First-principles data

Task: estimate the DD-RSH-CAM result for a Se$_{\mathrm{O}}$ center in monoclinic zirconia (Wyckoff 4e, neighbour shell 3 × Zr + 1 × O, d$_{avg}$ = 2.21 Å).
Answer: transition level ε(2+/4+) measured from the VBM 2.47 eV, transition level ε(2+/4+) measured down from the CBM 3.82 eV, transition level ε(0/2+) measured from the VBM 3.08 eV, transition level ε(0/2+) measured down from the CBM 3.21 eV, transition level ε(2-/0) measured from the VBM 5.91 eV and transition level ε(2-/0) measured down from the CBM 0.38 eV